When Nb on Hf's site next to interstitial F in monoclinic HfO2 (P21/c) (charge +1, spin 1/2, about C1 symmetry, nucleus: O with 1 F at 2.09 Å, 3 Hf at 2.18 to 2.23 Å and 1 O at 2.23 Å, with the most spin) is calculated with PBEsol on HSE06 geometries, the isotropic ¹⁷O HFCC is -42.3 MHz, the ¹⁷O dipolar hyperfine coupling T (A∥ = a_iso + 2T) is -94.3 MHz, the ¹⁷O quadrupolar coupling constant CQ is -8.67 MHz and the atomic spin population (Voronoi partitioning) is 0.592 electrons.

When Hf on Al's site next to a vacancy of Al in α-Al2O3 (R-3c) (charge -3, spin 1/2, about C1 symmetry, nucleus: O with 3 Al at 1.81 to 1.93 Å and 1 Hf at 2.15 Å, 2.15 Å from the atom with the most spin) is calculated with r2SCAN on HSE06 geometries (remark: in a test radical the isotropic part was over 25% off the all-electron value), the isotropic ¹⁷O HFCC is -2.26 MHz and the ¹⁷O dipolar hyperfine coupling T (A∥ = a_iso + 2T) is -3.94 MHz.

We ran r2SCAN on HSE06 geometries on the Cl_O–N_O complex in monoclinic ZrO₂ (P2₁/c) (charge +1, spin 1/2, on the O site with 3 Zr at a mean 2.09 Å and the O site with 3 Zr at a mean 2.09 Å, about C1 symmetry, nucleus: O with 3 Zr at 2.10 to 2.13 Å, 2.72 Å from the atom with the most spin) (remark: this charge is never the stable one; in a test radical the isotropic part was over 25% off the all-electron value) and found that its isotropic ¹⁷O HFCC is -20.3 MHz and its ¹⁷O dipolar hyperfine coupling T (A∥ = a_iso + 2T) is -7.07 MHz.